compound & space group & system & theory & result & lab value \\
\hline
LaCoNiP2 & I-4m2 & +2% biaxial strain in the (001) plane & r²SCAN & lowest optical phonon at the zone centre (negative if imaginary) 114.8 cm⁻¹ & - \\
AgCdY$_4$ & P4/mmm & at the lattice parameters of Y$_4$AgIn & rSCAN & density of states within about 0.2 eV of the Fermi level 1.545 states/eV per atom & - \\
Au$_2$HfTi & P4mm & (001) biaxial strain, ε = -2.25% & r²SCAN & strain normal to the (001) plane 2.893 % & - \\
MgNiP & P6$_3$/mmc & - & SevenNet-l3i5 (machine-learned potential) & shear modulus (Hill average) 27.62 GPa; Young's modulus (Hill average) 75.50 GPa; elastic constant C11 201.9 GPa; elastic constant C12 143.6 GPa; elastic constant C13 51.86 GPa; elastic constant C33 86.79 GPa & - \\
IrMoO$_6$Ru & P3m1 & (0001) biaxial strain, ε = -0.5% & mBEEF & density of states within about 0.2 eV of the Fermi level 0.258 states/eV per atom; spin polarisation near the Fermi level 7.70 %; largest spin moment on one atom 1.790 μB; energy relative to the unstrained cell 1.007 meV/atom; mean in-plane stress, positive in tension -2.716 GPa & - \\
GaNaO$_2$ & R-3m & - & r²SCAN & lattice constant a 2.977 Å; lattice constant c 15.95 Å; density 5.075 g/cm³; mean distance to the nearest neighbour 2.100 Å; shortest distance from Na to its first shell of neighbours 2.351 Å; longest distance from Na to its first shell of neighbours 2.351 Å & GaNaO2 (β-NaFeO2 type, Pna21): density 3.91 g/cm³ \\
Be$_3$S$_5$Zn$_2$ & R3m & - & r²SCAN & density 3.206 g/cm³; mean distance to the nearest neighbour 2.157 Å; lattice constant a 3.590 Å; lattice constant c 44.27 Å; mean distance from the Be site to its 4 nearest neighbours 2.157 Å & - \\
tetragonal O$_3$PbTi & P4mm & - & GGA-PBEsol & calculated smallest direct gap 2.345 eV & - \\